HSE06 hybrid DFT gives Ca on Hf's site next to interstitial F in monoclinic HfO2 (P21/c) (remark: Ca_Hf–F_i can rearrange into a lower defect) a net spin moment (charge -3) of 0 μB.

HSE06 hybrid DFT gives a gallium vacancy paired with a calcium-for-gallium substitution in monoclinic gallia (remark: Ca_Ga–v_Ga(-3) may not be converged; Ca_Ga–v_Ga can rearrange into a lower defect) a net spin moment (charge -3) of 1 μB.

HSE06 hybrid DFT gives the fluorine interstitial paired with a silicon vacancy in diamond cubic elemental silicon (#227) a net spin moment (charge +1) of 0 μB and a net spin moment (charge 0) of 1 μB.

HSE06 hybrid DFT gives Ca on Ga's site next to Zn on Ga's site in wurtzite GaN (P63mc) (remark: the host may rearrange around Ca_Ga–Zn_Ga(+1)) a net spin moment (charge +1) of 1 μB.

HSE06 hybrid DFT predicts that Al on Si's site next to interstitial Li in α-quartz SiO2 (P3221) has a net spin moment (charge +1) of 1 μB and a net spin moment (charge 0) of 0 μB.

HSE06 hybrid DFT gives an oxygen self-interstitial paired with a chlorine-for-oxygen substitution in α-aluminium oxide (#167) (remark: Cl_O–O_i(+5) can rearrange into a lower defect; Cl_O–O_i(+5) has rearranged away from the named sites; Cl_O–O_i(+5) may not be converged) a net spin moment (charge +5) of 0 μB.

HSE06 hybrid DFT gives a silicon-on-carbon antisite paired with an arsenic-for-silicon substitution in 4H-carborundum (remark: As_Si–Si_C(+1) can rearrange into a lower defect; As_Si–Si_C can rearrange into a lower defect) a net spin moment (charge +1) of 0 μB.